Simulation summary

gold copper indium antimonide Au2CuInSb (P3m1) by PBE => electronic DOS in a window of about ±0.2 eV centered on the Fermi energy 0.366 states/eV per atom
body-centered cubic gold by LDA => electronic DOS in a window of about ±0.2 eV centered on the Fermi energy 0.279 states/eV per atom, average Fermi velocity 14.13 10⁵ m/s, elastic tensor component C11 183.2 GPa, elastic tensor component C12 194.6 GPa, elastic tensor component C44 77.67 GPa
GeTeSe4 (Cmmm), pressure: 1.5 GPa by PBEsol => electronic DOS in a window of about ±0.2 eV centered on the Fermi energy 0.588 states/eV per atom
barium molybdenum arsenide BaMo2As2 (I4/mmm) by PBE => electronic DOS in a window of about ±0.2 eV centered on the Fermi energy 0.660 states/eV per atom
niobium molybdenum tungsten sulfide Nb2MoWS8, nanosheet, strained +0.5% along both in-plane axes by GFN1-xTB (tight binding) => electronic DOS in a window of about ±0.2 eV centered on the Fermi energy 0.750 states/eV per atom, strain energy per atom 0.567 meV per atom, mean in-plane 2D stress (positive = tensile) 0.482 N/m
Nb2Cr2CN (P4mm) by LDA => electronic DOS in a window of about ±0.2 eV centered on the Fermi energy 0.420 states/eV per atom
lithium scandium tantalum selenide Li2ScTaSe4 (P2/m) by PBEsol => electronic DOS in a window of about ±0.2 eV centered on the Fermi energy 0.415 states/eV per atom
tin cadmium selenide SnCdSe2 (P4/mmm) by MS2 => electronic DOS in a window of about ±0.2 eV centered on the Fermi energy 0.188 states/eV per atom